Calculated properties

Task: estimate the DD-RSH-CAM result for an Au-on-Ta substitution (AuTa) in LiNbO3-type LiTaO₃ (remark: a charge may not be stable).
Answer: PL FWHM (300 K, electron capture, initial charge -1) 0.81 eV

Task: estimate the DD-RSH-CAM result for a Ti interstitial defect (Tiᵢ) in ordered inverse spinel Zn₂SnO₄ (P4₁22, tetragonal) (remark: a lower state may be missing; the guest may have taken a host atom's site; this method missed its lab check on levels).
Answer: 300 K emission peak width (FWHM) for capture of a VBM hole by the +3 charge state 0.73 eV

Task: estimate the HSE06 result for an In-on-Zn substitution (InZn) in zinc blende ZnS (F4̄3m, cubic) (remark: a lower state may be missing; a charge may not be stable; this method missed its lab check on levels).
Answer: 300 K emission peak width (FWHM) for capture of a VBM hole by the 0 charge state 0.47 eV

Q: What does HSE06 give for a Mn-on-B substitution (MnB) in c-BN (remark: this method missed its lab check on levels)?
A: The PL FWHM (300 K, electron capture, initial charge 0) is 0.67 eV.

Task: estimate the HSE06 result for Ag on Al's site in zinc-blende AlP (F-43m).
Answer: PL FWHM (300 K, electron capture, initial charge -1) 0.26 eV

Task: estimate the HSE06 result for a Ni interstitial defect (Niᵢ) in luzonite Ga₃AlAs₄ (an ordered alloy) (remark: a lower state may be missing; this method missed its lab check on levels).
Answer: PL FWHM (300 K, electron capture, initial charge +1) 0.24 eV

Task: estimate the DD-RSH-CAM result for a vanadium-on-Ga substitution in CuAu-I GaAlAs₂ (an ordered alloy) (remark: this method missed its lab check on levels).
Answer: 300 K emission peak width (FWHM) for capture of a VBM hole by the -1 charge state 0.27 eV

Q: What does DD-RSH-CAM give for a Ba-on-Zn substitution (BaZn) in MgZn₇Se₈ (F4̄3m, cubic) (an ordered alloy, on the 4b site with 4 Se neighbours at a mean 2.47 Å)?
A: The PL FWHM (300 K, electron capture, initial charge +1) is 0.33 eV.

Q: What does DD-RSH-CAM give for a B interstitial defect (Bᵢ) in YAl₃N₄ (Cm, monoclinic) (an ordered alloy) (remark: a lower state may be missing; the guest may have taken a host atom's site; a charge may not be stable; this method missed its lab check on levels)?
A: The 300 K emission peak width (FWHM) for capture of a VBM hole by the +2 charge state is 0.59 eV.

Q: What does DD-RSH-CAM give for interstitial Ti in InAl3P4 (P-43m) (an ordered alloy) (remark: a lower state may be missing; this method missed its lab check on levels)?
A: The PL FWHM (300 K, electron capture, initial charge +2) is 0.24 eV.

Task: estimate the DD-RSH-CAM result for a Ru-on-Al substitution (RuAl) in InAlP₂ (P4̄m2, tetragonal).
Answer: 300 K emission peak width (FWHM) for capture of a VBM hole by the -1 charge state 0.31 eV

Q: What does DD-RSH-CAM give for a Pt interstitial defect (Ptᵢ) in In₃AlAs₄ (P4̄3m, cubic) (an ordered alloy) (remark: a lower state may be missing; this method missed its lab check on levels)?
A: The PL FWHM (300 K, electron capture, initial charge +1) is 0.29 eV.

Task: estimate the DD-RSH-CAM result for a B-on-Al substitution (BAl) in GaAl₇N₈ (Cm, monoclinic) (an ordered alloy, on the 4b site with 4 N neighbours at a mean 1.89 Å).
Answer: PL FWHM (300 K, electron capture, initial charge +1) 0.73 eV

Q: What does HSE06 give for Bi on Be's site in wurtzite BeO (P63mc)?
A: The 300 K emission peak width (FWHM) for capture of a VBM hole by the 0 charge state is 0.86 eV.

Task: estimate the DD-RSH-CAM result for a Pd interstitial defect (Pdᵢ) in zircon-type HfSiO₄ (remark: a lower state may be missing; this method missed its lab check on levels).
Answer: 300 K emission peak width (FWHM) for capture of a VBM hole by the 0 charge state 0.77 eV

Task: estimate the DD-RSH-CAM result for a Rh-on-Sc substitution (RhSc) in cubic Sc₂O₃ (Ia3̄, cubic) (on the 8a site with 6 O neighbours at a mean 2.12 Å).
Answer: 300 K emission peak width (FWHM) for capture of a VBM hole by the -1 charge state 0.82 eV

Q: What does DD-RSH-CAM give for a Si-on-Mg substitution (SiMg) in Mg₃CdTe₄ (P4̄3m, cubic) (an ordered alloy) (remark: a charge may not be stable)?
A: The PL FWHM (300 K, electron capture, initial charge +2) is 0.38 eV.

Q: What does HSE06 give for a Rh-on-Hf substitution (RhHf) in HfZrO₄ (P2₁, monoclinic) (an ordered alloy)?
A: The 300 K emission peak width (FWHM) for capture of a VBM hole by the -2 charge state is 0.73 eV.

Task: estimate the HSE06 result for a Mn-on-Ga substitution (MnGa) in GaAl₃P₄ (P4̄3m, cubic) (an ordered alloy) (remark: this method missed its lab check on levels).
Answer: PL FWHM (300 K, electron capture, initial charge 0) 0.28 eV

Q: What does DD-RSH-CAM give for a Cr-on-Ga substitution (CrGa) in Ga₇AlAs₈ (F4̄3m, cubic) (an ordered alloy, on the 4a site with 4 As neighbours at a mean 2.46 Å) (remark: may be too deep; this method missed its lab check on levels)?
A: The PL FWHM (300 K, electron capture, initial charge 0) is 0.20 eV.

Q: What does DD-RSH-CAM give for a Re-on-Cd substitution (ReCd) in hawleyite (CdS)?
A: The PL FWHM (300 K, electron capture, initial charge +2) is 0.34 eV.

Task: estimate the DD-RSH-CAM result for I on As's site in Al4Sb3As (P-43m) (an ordered alloy) (remark: a charge may not be stable).
Answer: 300 K emission peak width (FWHM) for capture of a VBM hole by the +1 charge state 0.40 eV